{"compound": "gallium selenide", "system": "ultrathin sheet", "method": "MS2", "ionization energy [eV]": 6.04}
{"compound": "GaInSSe", "system": "ultrathin sheet", "method": "HSE06@PBE", "ionization energy [eV]": 6.27}
{"compound": "indium monoselenide", "system": "ultrathin sheet", "method": "r2SCAN", "ionization energy [eV]": 6.23}
{"compound": "InSbSeTe2", "system": "ultrathin sheet", "method": "WC", "remark": "doubtful", "ionization energy [eV]": 5.39}
{"compound": "MoO6W", "system": "ultrathin sheet", "method": "PBEsol", "remark": "doubtful", "ionization energy [eV]": 8.21}
{"compound": "Bi2Se2Te", "system": "sheet, +0.8% biaxial strain in its plane", "method": "RPBE+D3", "ionization energy [eV]": 5.91}
{"compound": "MoS4W", "system": "ultrathin sheet, strained -0.75% along both in-plane axes", "method": "RPBE", "ionization energy [eV]": 5.63}
{"compound": "Cd2ISb", "system": "ultrathin sheet", "method": "HSE06", "remark": "doubtful", "ionization energy [eV]": 4.42}
{"compound": "BiSbSe3", "system": "sheet", "method": "r2SCAN", "ionization energy [eV]": 5.81}
{"compound": "AlBSb2", "system": "sheet", "method": "PBEsol", "ionization energy [eV]": 4.87}
{"compound": "cadmium sulfide", "system": "ultrathin sheet", "method": "PBEsol", "ionization energy [eV]": 5.23}
{"compound": "vanadyl molybdate", "system": "ultrathin sheet", "method": "r2SCAN", "ionization energy [eV]": 6.11}
{"compound": "Sb2Se2Te", "system": "ultrathin sheet", "method": "PBE", "remark": "doubtful", "ionization energy [eV]": 5.02}
{"compound": "lead selenite", "system": "ultrathin sheet", "method": "WC", "ionization energy [eV]": 5.98}
{"compound": "BrI7Pb2Sn2", "system": "ultrathin sheet, strained +2% along both in-plane axes", "method": "PBE", "remark": "doubtful", "ionization energy [eV]": 6.20}
{"compound": "GaInSe2", "system": "ultrathin sheet", "method": "LDA", "remark": "doubtful", "ionization energy [eV]": 6.22}